Simulation summary

[r²SCAN] TaNbN2(20-21) surface [P-6m2]: surface energy = 3.02 J/m2
[r2SCAN+U] K3CuO2 [P41212]: density = 2.94 g/cm³, energy above competing phases = -58 meV/atom
[r²SCAN] Li3Rh [Pnma]: bulk modulus = 41 GPa
[r²SCAN] Na7CN2 [C2/m]: volume = 24.6 Å³/atom